Computed values

OFR2 predicts that PtTeO (P4/mmm, tetragonal) has an electronic density of states near the Fermi level (within about 0.4 eV) of 0.531 states/eV per atom.
r2SCAN+rVV10 gives Ti8Si2C3N (Cm) an electronic density of states near the Fermi level (within about 0.4 eV) of 0.436 states/eV per atom.
PBEsol gives NbPd₆Cu (Amm2, orthorhombic) (+1% biaxial strain in the (010) plane) an electronic density of states near the Fermi level (within about 0.4 eV) of 0.761 states/eV per atom, a ΔE vs. the undeformed cell of 3.062 meV/atom and a mean in-plane normal stress in the tension-positive convention of 3.394 GPa.
WC gives Ge₅Se₇ (C2/m, monoclinic) (+3% uniaxial strain along [100]) an electronic density of states near the Fermi level (within about 0.4 eV) of 0.302 states/eV per atom.
HSE06 gives Ti8MnWCo2 (C2/m) (+1.5% shear strain between [100] and [010]) an electronic density of states near the Fermi level (within about 0.4 eV) of 0.814 states/eV per atom.
r2SCAN+rVV10+SOC gives TiCu₆Al₅ (Cmmm, orthorhombic) an electronic density of states near the Fermi level (within about 0.4 eV) of 0.407 states/eV per atom.
r2SCAN gives CaLaLiIn (P-43m) an electronic density of states near the Fermi level (within about 0.4 eV) of 0.758 states/eV per atom and a relative energy E_rel (reference: F4̄3m ordering) of 29.20 meV/atom.
PBEsol predicts that V₁₀Cr (C2/m, monoclinic) has an electronic density of states near the Fermi level (within about 0.4 eV) of 1.516 states/eV per atom, a polycrystalline shear modulus in the Voigt-Reuss-Hill approximation of 33.56 GPa, an E_VRH of 95.43 GPa, a Poisson's ratio (Voigt–Reuss–Hill average) of 0.422, a longitudinal sound velocity v_l (polycrystalline) of 6.107 km/s and a polycrystalline transverse sound velocity of 2.248 km/s.
rev-vdW-DF2 gives URuB₄ (Cmmm, orthorhombic) (+2% uniaxial strain along [001]) an electronic density of states near the Fermi level (within about 0.4 eV) of 0.991 states/eV per atom.
MS-B86bl predicts that Ir₂HgGa (P4₂/mmc, tetragonal) has an electronic density of states near the Fermi level (within about 0.4 eV) of 0.484 states/eV per atom and a relative energy E_rel (reference: Fm3̄m ordering) of -69.11 meV/atom.
GFN1-xTB (tight binding) predicts that Ti3O (R32) (at 8 GPa) has an electronic density of states near the Fermi level (within about 0.4 eV) of 2.899 states/eV per atom.
HISS gives PuIn₃ (P4/mmm, tetragonal) (remark: not the ground state) an electronic density of states near the Fermi level (within about 0.4 eV) of 0.362 states/eV per atom and a highest spin magnetic moment among all atomic sites of 4.976 μB.
HSE06 gives PdAg₃Au₃In₅ (P3m1, trigonal) an electronic density of states near the Fermi level (within about 0.4 eV) of 0.323 states/eV per atom.
v2-sregTM predicts that HfTi₃N₂ (Imma, orthorhombic) has an electronic density of states near the Fermi level (within about 0.4 eV) of 0.474 states/eV per atom.
r2SCAN predicts that Ca2CrO4 (I4/mmm) (spins alternating (110) planes) has an electronic density of states near the Fermi level (within about 0.4 eV) of 0.481 states/eV per atom and a highest spin magnetic moment among all atomic sites of 1.847 μB.
r2SCAN+D3(BJ) predicts that Nb3VS8 (P-6m2) has an electronic density of states near the Fermi level (within about 0.4 eV) of 0.386 states/eV per atom, a spin polarization near E_F of -34.53 %, a polycrystalline shear modulus in the Voigt-Reuss-Hill approximation of 31.33 GPa, an E_VRH of 78.22 GPa, a c11 of 183.2 GPa and a c12 of 62.42 GPa.
r2SCAN+D3(BJ) gives W3ZrS7Te (P3m1) (+0.8% biaxial strain in the (0001) plane) an electronic density of states near the Fermi level (within about 0.4 eV) of 0.162 states/eV per atom, a ΔE vs. the undeformed cell of 1.914 meV/atom and a mean in-plane normal stress in the tension-positive convention of 1.977 GPa.
r2SCAN gives Fe3B (Pnma) (+2% biaxial strain in the (010) plane) an electronic density of states near the Fermi level (within about 0.4 eV) of 0.508 states/eV per atom, a spin polarization near E_F of -42.58 % and a highest spin magnetic moment among all atomic sites of 2.808 μB.
OFR2 predicts that Ti₂Pt₃S₃Se₇ (P3m1, trigonal) (at 1 GPa) has an electronic density of states near the Fermi level (within about 0.4 eV) of 0.267 states/eV per atom.
LDA gives Ta₂WFe (P4/mmm, tetragonal) (spins ferromagnetic) an electronic density of states near the Fermi level (within about 0.4 eV) of 0.758 states/eV per atom, a spin polarization near E_F of 10.54 % and a highest spin magnetic moment among all atomic sites of 0.644 μB.
r2SCAN predicts that Cr₃Hf₂Ta₃C₈ (P2/m, monoclinic) has an electronic density of states near the Fermi level (within about 0.4 eV) of 0.310 states/eV per atom, a spin polarization near E_F of 37.12 % and a highest spin magnetic moment among all atomic sites of 2.399 μB.
vdW-DF gives Cr3WB4 (Pc) an electronic density of states near the Fermi level (within about 0.4 eV) of 0.583 states/eV per atom.
EV93 predicts that Zn3TlFeO6 (R3m) has an electronic density of states near the Fermi level (within about 0.4 eV) of 0.324 states/eV per atom, a spin polarization near E_F of -48.01 % and a highest spin magnetic moment among all atomic sites of 2.735 μB.
vdW-DF-cx predicts that NbSe₂ (P6₃/mmc, hexagonal) (-3% uniaxial strain along [1-100]) has an electronic density of states near the Fermi level (within about 0.4 eV) of 0.611 states/eV per atom.